Q: What does RPA@PBEsol//r2SCAN+rVV10 give for the reaction H(surface) + HF(g) → F(surface) + H2(g) on Si0.5Ge0.5(100)-(2×1), one H on each dimer atom, with 4.9 H nm⁻² subsequently substituted by F (1.23 nm² cell) (remark: r2SCAN+rVV10 missed its lab check on metals; a rebuilt layer, which a real surface needn't reach; one random arrangement of the alloy)?
A: The average reaction energy from zero to this coverage is -0.79 eV.